DFT results

- CuNa5As2 (R-3m, no. 166): hybrid DFT (HSE06) density 2.990 g/cm3, nearest-neighbor distance averaged over all atoms 2.766 Å, unit-cell edge length a 5.037 Å, c-axis lattice parameter 24.90 Å, average distance from the Na site to the atoms in its nearest-neighbour shell 3.378 Å